Computed values

Σ21 (4-21)[11-2] symmetric tilt grain boundary in CsCl-type NiAl | r2SCAN (remark: not checked against measurements) | excess energy of the grain boundary per unit area 1.264 J/m² | excess volume per unit area 0.38 Å
amorphous Si₃N₄ surface terminated with 4.3 NH₂ and 4.3 NH per nm², etch step (*N)2SiF2 + HF(g) → (*N)SiF3 + *NH (HF breaking the Si-N back bond, with a neighbouring group of the surface as the proton's relay; once the site has reacted with 1 HF; the site also has a dative bond to *NH), at the Si that starts bonded to F at 1.64, F at 1.68, N at 1.86, N at 1.96 and N at 1.97 Å, whose 1.86 Å bond breaks, 1.16 nm² cell | r2SCAN+rVV10 (remark: its edge-sharing tetrahedra may be unusually reactive; one patch of a glass that a learned potential made; one site of one small amorphous model; other bonds change too; the surface is metastable, as it has a lower form) | product Si-F bond length (new bond) 1.58 Å | length of the new N-H bond in the product (shorter of two) 1.02 Å | length of the new N-H bond in the product (longer of two) 1.02 Å
cyclo[C(CHC)CHCHCHCHCH]* + O* → cyclo[C(CC)CHCHCHCHCH]* + OH* on Mo(111) | harmonic transition-state theory on optB88-vdW//rev-vdW-DF2 (remark: the same calculation in rev-vdW-DF2 missed its lab check on barriers) | log10 of the forward rate constant in s⁻¹ at 200 °C, per site at unit coverages -1.7 | log10 of the forward rate constant in s⁻¹ at 300 °C, per site at unit coverages 1.0 | log10 of the forward rate constant in s⁻¹ at 400 °C, per site at unit coverages 2.9 | lg(k_rev/s⁻¹) at 300 °C, site-normalised, unit coverages 5.1
an isolated pair of neutral Kr and Cs atoms, lowest electronic state found, head-on collision, by centre-of-mass energy | scalar-relativistic r2SCAN (remark: not checked against measurements) | minimum approach distance at an energy of 1000 eV 0.698 Å | minimum approach distance at an energy of 3000 eV 0.489 Å
an adatom of S on free-standing monolayer 2H-MoTe2 | r2SCAN+rVV10 (remark: not checked against measurements) | formation energy in the 0 charge state from α-S 0.95 eV
2H-MoSe2 (P63/mmc) with Br on 6.25% of the Se sites (2.0×10²¹ cm⁻³), bulk layered crystal, periodic array of neutral dopants, at the undoped r2SCAN+rVV10 lattice, no spin-orbit coupling | TASK on r2SCAN+rVV10 geometries (remark: not checked against measurements; its carriers are neither clearly free nor bound) | energy of the conduction valley at 0.25 of the way from K to H relative to the band edge (undoped host) 0.032 eV | depth of the valence valley at K below the valence band edge (undoped host) 0.330 eV | change on doping in the depth of the valence valley at K below the valence band edge -0.038 eV
Be1 Ni1 (Pm3̄m) | r2SCAN (remark: the lattice has imaginary phonons at 295 K in one or more functionals) | length of lattice vector a 2.5885 Å; vs experiment: a = 2.63 Å (cP2)
SiHCl₃* → SiHCl₂* + Cl* on the Si/Ti-terminated C54-TiSi₂(131) surface (lattice parameters a < b < c) | harmonic transition-state theory on optB88-vdW//rev-vdW-DF2 (remark: the same calculation in rev-vdW-DF2 missed its lab check on barriers) | log10 of the forward rate constant in s⁻¹ at 200 °C 10.8 | log10 of the forward rate constant in s⁻¹ at 300 °C 11.1 | log10 of the forward rate constant in s⁻¹ at 400 °C 11.4 | lg(k_rev/s⁻¹) at 300 °C, site-normalised, unit coverages -7.9 | log10 γ at 300 °C, γ = reaction probability per gas-surface collision 0.0
Ga1 P1 (F4̄3m), slip by 1/2[11̄0] on the (111) plane, shuffle set, n = 2×10²⁰ cm⁻³ | LDA on r2SCAN geometries (remark: not checked against measurements) | unstable stacking-fault energy, also relaxed sideways 1241 mJ/m²
GaN(101̄0) fully covered by NH₂ on the top Ga sites and H on the top N sites, one per site, reaction N-H* + MoO2Cl2 → N-MoO2Cl* + HCl (first ligand exchange), surface cell area 0.99 nm² | RPBE//r2SCAN+rVV10 (remark: r2SCAN+rVV10 missed its lab check on barriers; a higher saddle may lie on the way) | activation energy from the adsorbed state 0.51 eV | transition-state energy relative to the separated reactants 0.29 eV | reverse barrier from the adsorbed products 0.61 eV | max(Ej − Ei) over all states i and later states j of the reaction path, including the desorbed state 0.93 eV
single gas-phase pair of neutral Y and Tc atoms, lowest state identified, spin-unrestricted SCF | scalar-relativistic r2SCAN | ⟨S**2⟩ at r = 0.7 Å 0.00 | ⟨S**2⟩ at r = 0.8 Å 0.00 | ⟨S**2⟩ at r = 0.9 Å 0.00 | ⟨S**2⟩ at r = 1 Å 0.00 | ⟨S**2⟩ at r = 1.1 Å 0.00 | ⟨S**2⟩ at r = 1.2 Å 0.00
rutile SnO2 (P42/mnm), Ir on Sn's site | DD-RSH-CAM (remark: spin-orbit coupling matters here, and is left out; less sure for a partly filled d or f shell; a charge may not be stable; the carriers may be the host's own; the host's gap may be too wide) | (2+/3+) triple donor level above the valence band 0.21 eV | (2+/3+) triple donor level below the conduction band 3.93 eV
PF₃ adsorbed on Si-terminated IrSi(011) (axes b < a < c) | r2SCAN+rVV10//rev-vdW-DF2 (remark: the same calculation in rev-vdW-DF2 missed its lab check) | adsorption energy, with more negative values meaning stronger binding -1.69 eV | formation energy relative to HF(g), PH₃(g) and H₂(g) -3.09 eV
intact Hf–O bond near the amorphous HfO₂/amorphous InGaZnO₄ interface, 1.5 Å into the amorphous HfO2 from interface 2, total charge 0, reaction: Hf-O + H2 → Hf-H + H-O | RPBE (remark: one path at one site in one model; more than one step, with one saddle converged; not checked against measurements) | energy of the transition state with respect to the neutral site plus free H₂ 2.82 eV
wurtzite GaN co-doped with Mg (16.7% of cation sites) and Zr (16.7% of cation sites), σ = 0, single SQS configuration, Ga₃₂Mg₈Zr₈N₄₈ | PBEsol (remark: the same calculation in HSE06 missed its lab check) | calculated bandgap (counting any defect levels) 1.69 eV
Mo1 Si2 (I4/mmm), argon replacing silicon | r2SCAN (remark: not checked against measurements) | ΔEf relative to the most stable Ar site (Mo-rich limit set by E_f = 0 for a native defect) 0.00 eV | ΔEf relative to the most stable Ar site (Si-rich limit set by E_f = 0 for a native defect) 2.31 eV | formation energy relative to the most stable Ar site, at the midpoint of the chemical potential range 0.00 eV
hydroxylated (1̄11) face of monoclinic-phase HfO₂ bearing 2.3 terminal and 2.3 bridging OH groups per square nanometer, N atom (in C6H18HfN3; bonded to 2 C and Hf) of reacted Hf(NMe2)4 (split into C6H18HfN3 (on Hf and O) and C2H7N (with H from the slab, with no bond to the surface)), at a coverage of 0.76/nm² | HSE06 ΔSCF on r2SCAN+rVV10 geometries (remark: its lab check passed, but had no case like this; other products may be lower) | BE(N 1s) relative to E_vac of the surface prior to adsorption (single-line experimental calibration) 402.63 eV
the reaction Sc(cyclo[CCHCHCHCH])CpCl* → ScCpCl* + cyclo[CCHCHCHCH]* on Al/Sc-terminated Al3Sc(111) | optB88-vdW//rev-vdW-DF2 (remark: this method puts whole depositions too far uphill) | energy change of the surface reaction, each species adsorbed on its own 0.24 eV
Ni2 Si1 (Pnma), vacancy-mediated Ni self-diffusion jump, Ni(4c) → Ni(4c), d = 2.56 Å, jump vector (-0.13, 0, -0.35) in units of a, b, c, nearest neighbor Si at 2.32 Å from the initial site and 2.29 Å from the final site | RPBE (remark: not checked against measurements) | saddle-point energy relative to the initial state 0.97 eV | reverse barrier height Eb(reverse) 0.96 eV
an isolated pair of neutral Al and Hf atoms, lowest electronic state found, relative to the separate atoms | scalar-relativistic Hartree-Fock (remark: not checked against measurements) | interaction potential at an internuclear distance of 0.6 Å 735.7 eV | interaction potential at an internuclear distance of 0.7 Å 430.5 eV | interaction potential at an internuclear distance of 0.8 Å 270.3 eV
gaseous Sc(iPrCp)3 | PBE0-D3(BJ) | permanent dipole moment 0.26 D | HOMO level -5.18 eV | calculated E_LUMO − E_HOMO 3.90 eV | zero-point correction 1329.2 kJ/mol | standard molar entropy S°_m(298 K) 712 J/(mol K) | wavenumber of the strongest IR-active mode in the harmonic approximation 801 cm^-1
zinc-blende Ge₀.₅Si₀.₅, nickel replacing germanium | DD-RSH-CAM (remark: a further charge may be stable; a charge may not be stable; this method missed its lab check) | lowest stable net charge -2 e
cubic Sc₂O₃ (Ia3̄), carbon in an interstitial position | r2SCAN | carbon Bader net charge at a total defect charge of +4 2.32 e | carbon Bader net charge at a total defect charge of +2 1.11 e | carbon Bader net charge at a total defect charge of +1 0.47 e | carbon Bader net charge at a total defect charge of 0 -0.03 e
a-InGaZnO (In:Ga:Zn = 2:1:3), Zn atom (with a share of the trapped electrons; neighbours O at 1.96, 2.01 and 2.07 Å; nearest metal In at 2.59 Å; 3.77 Å from the defect) at an O vacancy holding one H (charge -1; as H on metal; the missing O was bonded to 2 In and 2 Zn; nearest metals Zn at 1.9 Å, In at 1.9 Å, Zn at 2.3 Å, In at 2.6 Å and Zn at 3.7 Å) | HSE06 ΔSCF on r2SCAN geometries (remark: not checked against measurements; a learned potential made the glass; it may ionize in a larger cell; metals trap two of the electrons, and in HSE06 such forms are almost never as stable as charge +1; without the cell's charged background, about 0.2 eV higher per unit of positive charge) | Zn 2p XPS binding energy shift vs. the mean over Zn atoms in the defect-free film 0.11 eV
dissociation of [Ce(OH)(H₂O)₇]²⁺ into [Ce(OH)₂(H₂O)₅]⁺, H₂O and H⁺ in water | LC-ωPBE-D3(BJ)/SMD//B3LYP-D4 with no outer waters and a literature proton hydration energy (remark: the same calculation in ωB97M-V/SMD missed its lab check; the method's mean absolute error on like measurements is 4.1 log units) | acid ionization constant (pK_a) at 25 °C 10.8
elementary step C₂H₅* + O* → CH₃CH* + OH* on Rh(211) | r2SCAN+rVV10//rev-vdW-DF2 (remark: not checked against measurements; the slab's lower magnetic state isn't used) | energy change of the surface reaction, each species adsorbed on its own -0.36 eV
bare tungsten(110), reaction HfCl4 → HfCl3* + Cl* at a full inhibitor layer of benzaldehyde (bound by benzaldehyde → C7H5O* + ½ H2; 2.0 per nm²), 1.48 nm² surface unit cell | optB88-vdW//r2SCAN+rVV10 (remark: not checked against measurements; from a constrained structure, not a true saddle; the inhibitors move aside, over an unknown barrier) | transition-state energy relative to the separated reactants -1.26 eV | activation barrier from the adsorbed state 0.04 eV | change in transition-state energy on inhibition, inhibited minus uninhibited, most favourable site on each surface 1.18 eV
free-standing Hf₀.₅Zr₀.₅O₂ slab (parent phase: monoclinic P21/c, orientation: (1̄11), cation layers: 5), layered Hf/Zr ordering, 4 adsorbed H₂O per face, 44 Å² surface cell | r2SCAN+rVV10 (remark: not checked against measurements; some molecules are loosely bound and turn easily; sensitive to the arrangement of H; the k-mesh can miss a band edge) | E_vac − E_VBM at the surface with the higher E_vac 5.62 eV | ionization energy of the surface with the lower vacuum level 5.59 eV | EEA on the high-vacuum-level side of the film 1.24 eV | electron affinity Eea of the termination with the lower vacuum energy 1.20 eV | calculated bandgap (counting any surface states) 4.38 eV
gas-phase dissociative electron attachment e⁻ + SnMeF2 → SnMeF⁻ + F | PBE0-D3(BJ)//ωB97X-D3(BJ) (remark: not checked against measurements) | thermochemical onset at 0 K 2.60 eV
a shorted capacitor of tetragonal (P4mm) PbTiO3 (001) between Pd(001) electrodes, 17 cation planes thick, ending in PbO, fcc Pd strained to fit the film, abrupt single-domain model | TASK on r2SCAN+rVV10 geometries (remark: not checked against measurements) | Ez in the film (+z along the out-of-plane polarization) -2.9 MV/cm
solid Zr(C16H22Si)Cl2 (C16H22Si has SMILES CC(C)(C)c1c[cH-]c([Si](C)(C)c2ccc[cH-]2)c1), molecular solid, space group P21/c, 4 f.u. per primitive cell, ordered approximation to the disordered crystal | rev-vdW-DF2 | mean distance between bonded zirconium and chlorine atoms 2.440 Å | mean distance between bonded zirconium and carbon atoms 2.536 Å | shortest non-bonded Si...H distance between molecules 2.88 Å | shortest non-bonded Cl...H distance between molecules 2.57 Å | shortest non-bonded C...H distance between molecules 2.61 Å
water attack facilitated by H₃PO₄(aq) on the SiN_x model cluster Si(NHSiH₃)F₂-NHSiH₃ with rupture of the Si–N bond, 3 additional explicit water molecules, 1 M etchant, associative pathway, not the lowest path found | PBE0-D3(BJ)/SMD//B3LYP-D4 (remark: this method missed its lab check; ωB97M-V's Si-N barriers are far below those from measured etch rates) | Gibbs energy of activation at 25 °C taken as the largest increase from the reactants or any preceding minimum 63.4 kJ/mol